Computed values

At the HSE06 level, Mo1 O9 Ti1 V4 (P3̄) shows a magnetic moment per atom of 0.00 μB per atom.

At the r2SCAN level, Ga1 Mo4 Si7 (Pm) shows a magnetic moment per atom of 0.00 μB per atom.

At the r2SCAN+D4 level, chalcostibite-type copper antimony diselenide shows a magnetic moment per atom of 0.00 μB per atom.

According to r2SCAN, ordered Zr₁.₅Ti₃.₅Si₃ (P6̄2m) has a magnetic moment per atom of 0.00 μB per atom.

At the r2SCAN+rVV10 level, Gd₂Si₂O₇ (gadolinium disilicate) (Pnma) (remark: the magnetic order is undecided) shows a magnetic moment per atom of 0.00 μB per atom.

In the lab, NbCo3 (C15, Fd-3m) shows a saturation moment per atom of 0.128 μB. According to r2SCAN, NbCo3 (P63/mmc) has a magnetic moment per atom of 0.00 μB per atom.

According to r2SCAN+rVV10, As2 Cu3 Ga5 Te6 (I4̄3m) has a magnetic moment per atom of 0.00 μB per atom.

According to r2SCAN+D4, S5 Ta1 (P2₁/m) has a magnetic moment per atom of 0.00 μB per atom.

According to r2SCAN, Re6C3N (P-6m2) has a magnetic moment per atom of 0.00 μB per atom.

At the r2SCANh level, Ga16 La8 O35 Se1 (C2) shows a magnetic moment per atom of 0.00 μB per atom.

At the r2SCAN level, Nb4 Pt1 Zn2 (Cmmm) shows a magnetic moment per atom of 0.00 μB per atom.

According to r2SCAN+rVV10, Cs2 Dy1 Lu1 S2 Se2 (Pm) (remark: 4f moments left out) has a magnetic moment per atom of 0.00 μB per atom.

At the r2SCAN level, Ga1 Mn2 Ni3 (Immm) shows a magnetic moment per atom of 1.60 μB per atom.

At the r2SCAN+rVV10 level, Ag1 Al5 S8 (Pmma) shows a magnetic moment per atom of 0.00 μB per atom.

According to PBEsol, Hf11 N16 Nb5 (I4mm) has a magnetic moment per atom of 0.00 μB per atom.

According to r2SCAN, HfSi (hafnium monosilicide) (I4/mmm) has a magnetic moment per atom of 0.00 μB per atom.

At the r2SCAN+U level, CrRhO3 (R-3) shows a magnetic moment per atom of 0.00 μB per atom.

At the r2SCAN level, tau-Ti₃Ni₂₀B₆ shows a magnetic moment per atom of 0.00 μB per atom.

At the r2SCAN+rVV10 level, ordered Ga₀.₂₅Al₀.₇₅Sb (R3m) shows a magnetic moment per atom of 0.00 μB per atom.

At the PBEsol level, Ge16 La16 Re1 Ti15 (I4̄2m) shows a magnetic moment per atom of 0.00 μB per atom.

At the r2SCAN level, orthorhombic tungsten monophosphide shows a magnetic moment per atom of 0.00 μB per atom.

At the r2SCAN level, Al2CS (P-3m1) shows a magnetic moment per atom of 0.00 μB per atom.

At the r2SCAN level, Lu3 N2 Zr2 (P3̄m1) shows a magnetic moment per atom of 0.00 μB per atom.

According to r2SCAN, La4Cu3Si3I (P-6m2) (remark: the magnetic order is undecided) has a magnetic moment per atom of 0.11 μB per atom.

According to r2SCAN, CrHf2N4 (Fd-3m) has a magnetic moment per atom of 0.00 μB per atom.

At the r2SCAN level, Ni18ZnGa11Al6 (Pm) shows a magnetic moment per atom of 0.00 μB per atom.

According to r2SCAN, Cr1 N3 Ti2 (I4/mmm) has a magnetic moment per atom of 0.00 μB per atom.

According to r2SCAN, B2 Be1 P4 Si1 (I4̄) has a magnetic moment per atom of 0.00 μB per atom.

According to r2SCAN, Ca4CdO5 (I4/mmm) has a magnetic moment per atom of 0.00 μB per atom.

At the r2SCAN+rVV10 level, In2 Li5 S6 Sb1 Te2 (P2) shows a magnetic moment per atom of 0.00 μB per atom.

According to r2SCAN+rVV10, Rb2Sr2Ca5 (Cmcm) has a magnetic moment per atom of 0.05 μB per atom.

According to r2SCAN, O1 Sc5 (C2/c) (remark: the magnetic order is undecided) has a magnetic moment per atom of 0.13 μB per atom.